First-principles data

At the r²SCAN+rVV10 level, CsNa2SbBr6 [R3] shows an electron density of states mass of 16 m_e, an effective density of conduction states at 300 K of 1.6e+21 per cm³, a distance to the next conduction band of 0.05 eV, a hole mass of 10 m_e, a hole density of states mass of 15 m_e and an effective density of valence states at 300 K of 1.4e+21 per cm³.
According to r²SCAN+rVV10, C16H13NO [P-1] has an electron density of states mass of 4.4 m_e, an effective density of conduction states at 300 K of 2.3e+20 per cm³, a distance to the next conduction band of 0.41 eV, a hole mass of 4.7 m_e, a hole density of states mass of 6.8 m_e and an effective density of valence states at 300 K of 4.5e+20 per cm³.
At the r2SCAN meta-GGA level, K2CeUN4 [P2/m] shows an electron density of states mass of 4.9 m_e, an effective density of conduction states at 300 K of 2.7e+20 per cm³, a distance to the next conduction band of 0.17 eV, a hole mass of 1.5 m_e, a hole density of states mass of 2.1 m_e and an effective density of valence states at 300 K of 7.5e+19 per cm³.
At the r²SCAN+U level, LiCoAlF6 [P42nm] shows an electron density of states mass of 46 m_e, an effective density of conduction states at 300 K of 7.9e+21 per cm³, a distance to the next conduction band of its spin of 0.00 eV, a hole density of states mass of 34 m_e, an effective density of valence states at 300 K of 4.9e+21 per cm³ and a distance to the next valence band of its spin of 0.00 eV.
At the r²SCAN+U level, Y2W2O7 [C2/m] shows an electron density of states mass of 3.7 m_e, an effective density of conduction states at 300 K of 1.8e+20 per cm³, a distance to the next conduction band of its spin of 0.02 eV, a hole mass of 4.0 m_e, a hole density of states mass of 5.6 m_e and an effective density of valence states at 300 K of 3.3e+20 per cm³.
At the r²SCAN+rVV10 level, C2H7ClN4O4S [P-1] shows an electron density of states mass of 6.5 m_e, an effective density of conduction states at 300 K of 4.2e+20 per cm³, a distance to the next conduction band of 0.34 eV, a hole density of states mass of 22 m_e, an effective density of valence states at 300 K of 2.6e+21 per cm³ and a distance to the next valence band of 0.08 eV.
At the r2SCAN meta-GGA level, barium tellurite [P21] shows an electron density of states mass of 5.3 m_e, an effective density of conduction states at 300 K of 3.1e+20 per cm³, a distance to the next conduction band of 0.00 eV, a hole mass of 11 m_e, a hole density of states mass of 7.7 m_e and an effective density of valence states at 300 K of 5.3e+20 per cm³.
At the r²SCAN+rVV10 level, C18H16CoN14O2 [P-1] shows an electron density of states mass of 11 m_e, an effective density of conduction states at 300 K of 9.4e+20 per cm³, a distance to the next conduction band of its spin of 0.40 eV, a distance to the conduction bottom of the other spin of 0.44 eV, a hole mass of 38 m_e and a hole density of states mass of 9.1 m_e.